Simulation summary

We ran GFN1-xTB (tight binding) on the neutral silver vacancy in a sheet of AgBrCl (36-atom cell) (remark: doubtful: it relaxed to a cell whose proportions differ from the given one's by over 8%) and found that its electronic DOS in a window of about ±0.4 eV centered on the Fermi energy is 0.278 states/eV per atom.